amorphous SiO$_{2}$ sandwiched between Mo(110) electrodes with 1.8 additional O atoms/nm², O atom (bonded to 1 Si at 1.57 Å and 1 La at 2.24 Å with an angle of 120°; bonded to the added La; 3.5 Å into the amorphous SiO2 from the electrode's outer plane) at La on Si's site (3.9 Å into the amorphous SiO2 from the electrode's outer plane) in a stack
functional: LAK ΔSCF on r2SCAN geometries
remark: atoms' shifts narrowly missed their lab check; one small model of the interface; the stack has a lower, rebuilt form; includes a wider rearrangement of the stack; atoms move off their sites
defect-induced shift in the O 1s binding energy of the same atom: -2.54 eV

amorphous Ga-Zn-O with Ga:Zn = 1:1, O atom (neighbours Ga at 1.83 Å (which has 4 O), Zn at 1.94 Å (4 O), Zn at 1.99 Å (4 O)), quenched, defect-free, sample ID 7
functional: HSE06 ΔSCF on r2SCAN geometries
remark: not checked against measurements; a learned potential made the glass
oxygen 1s core-level binding energy minus its mean value in the film without defects: -0.32 eV

amorphous InGaZnO_x (In/Ga/Zn molar ratio 3/2/1), O atom (of a hydroxyl; neighbours Ga at 1.86 Å (which has 5 O), Ga at 2.02 Å (5 O); H at 1.054 Å; 1.05 Å from the defect) at an O vacancy with two H 2.1 and 4.1 Å away (charge +2; as one H on metal and a hydroxyl; the missing O was bonded to 1 In and 2 Ga; the metals nearest to the vacant site are Ga at 2.4 Å, In at 2.5 Å, Ga at 2.6 Å, In at 3.2 Å and In at 3.3 Å)
functional: HSE06 ΔSCF on r2SCAN geometries
remark: a learned potential made the glass; without the cell's charged background, about 0.2 eV higher per unit of positive charge
oxygen 1s core-level binding energy minus its mean value in the film without defects: 1.00 eV

HfO$_{2}$/SiO$_{2}$ on (001) Si$_{0.75}$Ge$_{0.25}$ coherently strained to silicon, O atom (bonded to 1 Si at 1.62 Å and 1 Al at 1.70 Å with an angle of 139°; bonded to the added Al; at the Si0.75Ge0.25/SiO2 interface at the channel's upper face) at a Si dangling bond (backed by one Ge, one O and one Si) with Al in place of the Si (charge 0; 0.7 Å into the Si0.75Ge0.25 from the Si0.75Ge0.25/SiO2 interface at the channel's upper face) in a stack
functional: PBEsol ΔSCF on HSE06 geometries
remark: atoms' shifts narrowly missed their lab check; one small model of the interface; the alloy is an ordered stand-in
O 1s binding energy shift with respect to the average peak position within the amorphous SiO$_{2}$ on top of the channel without the defect: -1.61 eV
initial-state part of the O 1s shift relative to the mean line inside the amorphous SiO$_{2}$ on the channel's upper face without the defect: -0.54 eV
ΔE$_{FS}$(O 1s) relative to the mean line in defect-free amorphous SiO$_{2}$ on the channel's upper face: -1.07 eV

amorphous In-Zn-O with In:Zn = 1:1, O atom (neighbours Zn at 1.93 Å (which has 4 O), Zn at 1.95 Å (4 O), Zn at 2.17 Å (4 O), In at 2.20 Å (5 O); 2.61 Å from the defect) at an O vacancy (charge +2; the missing O was bonded to 1 In and 3 Zn; nearest metals In at 1.9 Å, Zn at 2.2 Å, Zn at 2.6 Å, Zn at 3.0 Å and Zn at 3.3 Å)
functional: r2SCAN ΔSCF
remark: not checked against measurements; a learned potential made the glass; includes a lasting rearrangement of the glass; without the cell's charged background, about 0.2 eV higher per unit of positive charge
oxygen 1s core-level binding energy minus its mean value in the film without defects: 0.17 eV

amorphous In-Ga-Zn oxide (In:Ga:Zn = 1:1:2), O atom (of those within 4 Å) whose 1s level changes most at an O vacancy (charge +2)
functional: LAK ΔSCF on r2SCAN geometries
remark: not checked against measurements; a learned potential made the glass; without the cell's charged background, about 0.2 eV higher per unit of positive charge; some sites aren't minima in HSE06; most sites include a lasting rearrangement of the glass
average O 1s chemical shift from the mean oxygen binding energy in the defect-free film (35 sites): 0.34 eV
lowest O 1s core-level shift among 35 sites, relative to the mean O 1s binding energy of the defect-free film: -0.95 eV
XPS binding-energy shift of O 1s from the oxygen average in the defect-free film (highest value among 35 sites): 1.11 eV
ΔBE(O 1s) vs. the defect-free film's O mean, avg. of the 3 sites bonded to 1 Ga + 2 Zn: 0.18 eV
ΔBE(O 1s) vs. the defect-free film's O mean, avg. of the 5 sites bonded to 1 Ga + 3 Zn: 0.74 eV
ΔBE(O 1s) vs. the defect-free film's O mean, avg. of the 3 sites bonded to 2 In + 2 Zn: 0.35 eV

low quartz (SiO$_{2}$), Hf-S pair (Hf$_{\mathrm{Si}}$–S$_{\mathrm{O}}$), charge 0, atom: O with 1 Si at 1.60 Å and 1 Hf at 1.92 Å, 1.9 Å from the defect
functional: HSE06 ΔSCF on r2SCAN geometries
remark: such values missed their lab check
O 1s core-electron binding energy shift (ΔCEBE) relative to the pristine lattice: -0.97 eV

orthorhombic Hf$_{0.5}$Zr$_{0.5}$O$_{2}$(100)/amorphous SiO$_{2}$ stack, O atom (bonded to 2 Si at 1.59 Å with an angle of 145°; 4.7 Å from the defect's centre; 5.8 Å into the amorphous SiO2 from the other interface) at an O vacancy (charge 0; 3.0 Å into the amorphous SiO2 from the interface) in a stack
functional: PBEsol ΔSCF on HSE06 geometries
remark: atoms' shifts narrowly missed their lab check; one small model of the interface; the alloy is an ordered stand-in; includes this model's interface dipole
ΔE$_{B}$(O 1s) relative to the mean defect-free o-Hf$_{0.5}$Zr$_{0.5}$O$_{2}$ line: 1.66 eV
initial-state component of the O 1s BE shift with respect to the mean line in undefected orthorhombic Hf$_{0.5}$Zr$_{0.5}$O$_{2}$: -0.21 eV
core-hole screening contribution to the O 1s BE shift, referenced to the average over interior sites of defect-free o-Hf$_{0.5}$Zr$_{0.5}$O$_{2}$: 1.87 eV

alpha-Al2O3 [R-3c], Hf on Al's site next to Zr on Al's site, charge -2, atom: O with 2 Al at 1.73 to 1.78 Å, 1 Hf at 2.11 Å and 1 Zr at 2.13 Å, 2.1 Å from the defect
functional: r2SCAN ΔSCF
remark: such values missed their lab check
O 1s core-electron binding energy shift (ΔCEBE) relative to the pristine lattice: -1.88 eV
initial-state O 1s binding-energy shift with respect to the pristine crystal: -1.66 eV
screening contribution to the O 1s binding-energy shift with respect to the pristine crystal: -0.22 eV

amorphous In-Ga-Zn oxide (In:Ga:Zn = 2:3:1), O atom (neighbours Ga at 1.94 Å (which has 5 O), In at 2.07 Å (6 O), In at 2.16 Å (6 O); 3.02 Å from the defect) at interstitial H (charge -1; as H on metal; nearest metals In at 1.8 Å, Ga at 1.9 Å, In at 2.5 Å, Zn at 2.6 Å and In at 3.2 Å)
functional: r2SCAN ΔSCF
remark: not checked against measurements; a learned potential made the glass; usually not the lowest form at this charge; without the cell's charged background, about 0.2 eV higher per unit of positive charge
oxygen 1s core-level binding energy minus its mean value in the film without defects: -0.74 eV

pristine iridium (111) substrate, O atom (in Cl2MoO; bonded to Mo, and to Ir of the surface) of the adsorbed product of the step MoO2Cl2 → MoOCl2* + O*, at a coverage of 0.98/nm²
functional: PBEsol ΔSCF on r2SCAN+rVV10 geometries
remark: not checked against measurements; the product may have lower forms
ΔBE(O 1s) vs. O bonded to Mo in MoO$_{2}$Cl$_{2}$(g) (adsorbate-free surface work function Φ added): -2.29 eV

amorphous In-Ga-O with In:Ga = 1:5, O atom (neighbours Ga at 1.77 Å (which has 4 O), Ga at 1.78 Å (4 O); 2.34 Å from the defect) at interstitial H (charge -1; as H on metal; nearest metals In at 1.7 Å, Ga at 2.3 Å, Ga at 2.7 Å, Ga at 2.9 Å and Ga at 3.0 Å)
functional: LAK ΔSCF on r2SCAN geometries
remark: not checked against measurements; a learned potential made the glass; usually not the lowest form at this charge; includes a lasting rearrangement of the glass; without the cell's charged background, about 0.2 eV higher per unit of positive charge
oxygen 1s core-level binding energy minus its mean value in the film without defects: -1.10 eV